Simulation summary

free-standing 1T-HfS2 monolayer with Bi at the S site was studied in rev-vdW-DF2 (remark: not checked against measurements), where its neutral formation energy referenced to solid Bi and α-S equals 3.47 eV.
gaseous Ta(NtBu)(NEtMe)3 (name: (tert-butylimido)tris(ethylmethylamido)tantalum (TBTEMT)) was studied in ωB97X-D3(BJ), where its ZPVE equals 12.522 eV.